Computed values

AgSb16F47 in P1, No. 1, without spin polarization | optB86b-vdW | ΔEf -2.31 eV/atom
YTa3W2MoS12 in P21/m, no spin | r2SCAN+rVV10 | average volume per atom 19.8 Å^3/atom
Li3CdAsSe in R-3m | r2SCAN+rVV10 | shear modulus μ 29 GPa | E 71 GPa
LaTi3NbN5 in Cmc21, No. 36 | r2SCAN meta-GGA | average volume per atom 12.5 Å^3/atom
Ir4SnSb3 in R3, No. 146 | r2SCAN meta-GGA | ΔEf 0.00 eV/atom
AlSb(11-20) surface in P63mc, No. 186 | r2SCAN meta-GGA | γ_surf 0.61 J/m2
spinel ZnSc2O4 | HSE06 hybrid DFT | calculated band-gap energy 4.89 eV
chalcopyrite BeGeP2(1 1 0) surface | r2SCAN meta-GGA | γ_surf 1.12 J/m2